Computed values

LDA gives Ba2FeNbO6 (P4/mmm) (no spin) a theoretical energy band gap of 0.00 eV.

r²SCAN predicts that SrAgSH (#129) (constrained to the SrAgSF lattice) has a theoretical energy band gap of 1.72 eV.

PBEsol gives HgCd3S3Se (#156) (remark: doubtful: the gap is so narrow that the bands may be crossed or inverted) a theoretical energy band gap of 0.02 eV.

revPBE predicts that In3AlSb3As (#6) (+3.6% [010] uniaxial strain, lateral dimensions fixed) has a theoretical energy band gap of 0.00 eV.